Computed values

When W(110) with adsorbed CF2 is calculated with rev-vdW-DF2 (remark: some starts fell apart, so it may be short-lived), the shortest F–W bond length between adsorbate and surface is 2.43 angstrom, the shortest C–W bond length between adsorbate and surface is 2.05 angstrom and the longest fluorine-carbon bond length in the adsorbate is 1.43 angstrom.